formula	case	method	remark	binding energy E_b of the carbon 1s level with respect to the vacuum level of the surface without adsorbates (calibrated to one measured line) [eV]
α-cristobalite SiO2(101) with 4.9 single silanols per nm²	C atom (in a molecule with no bond to the surface; bonded to N and 3 C) of intact adsorbed tBuNHNH2, coverage 0.61 per nm²	HSE06 ΔSCF on r2SCAN+rVV10 geometries	its lab check passed, but had no case like this	292.12